Computed values

| Compound | Functional | Remark | Reaction threshold energy from thermochemistry at 0 K [eV] |
|---|---|---|---|
| gas-phase DEA reaction RhClBr + e⁻ → RhBr + Cl⁻ | B2GP-PLYP-D3(BJ)//ωB97X-D3(BJ) | not checked against measurements | -0.61 |
| gas-phase DEA reaction TeOF$_{3}$ + e⁻ → TeOF$_{2}$ + F⁻ | B2GP-PLYP-D3(BJ)//ωB97X-D3(BJ) | not checked against measurements | -1.64 |
| gas-phase DEA reaction TaFCl$_{2}$ + e⁻ → TaCl$_{2}$ + F⁻ | r2SCAN-D4//ωB97X-D3(BJ) | not checked against measurements; a ground state's spin is unsure | 3.20 |
| TiF⁺ formation from gas-phase TiFCl (e⁻ + TiFCl → TiF⁺ + Cl + 2e⁻) | CCSD(T)//ωB97X-D3(BJ) | not checked against measurements | 12.00 |